{"compound": "Hf9Ta3In10", "space_group": "C2/m", "method": "DFT-r2SCAN", "remark": "doubtful: it includes the strain energy of another functional's geometry", "formation energy referenced to the P63/mmc phases of Ta6In5 and Hf6In5 [meV atom⁻¹]": -19.25}